crystal & symmetry & system & functional & remark & theoretical bandgap [eV] \\
\hline
Ge2SeTe & Pmm2 & - & PBEsol0 & doubtful & 0.94 \\
KAgF6 & R-3m & at 4.5 GPa & HSE & - & 3.28 \\